Simulation summary

We ran transition-state theory on HSE06-D3(BJ)//r²SCAN+rVV10 on the reaction O-H* + SiMe2(OMe)2 → O-SiMe2(OMe)* + MeOH (first ligand exchange) on α-cristobalite SiO2(101) slab with 4.9 single Si–OH groups per square nanometer of surface (1.63 nm² cell) (remark: r2SCAN+rVV10 missed its lab check on barriers; a higher saddle may lie on the way) and found that its log10 surface reaction rate constant (s⁻¹, from the adsorbed state, 100 °C) is -3.0, its log10 surface reaction rate constant (s⁻¹, from the adsorbed state, 200 °C) is 0.2, its log10 surface reaction rate constant (s⁻¹, from the adsorbed state, 300 °C) is 2.3 and its log10 surface reaction rate constant (s⁻¹, from the adsorbed state, 400 °C) is 3.7.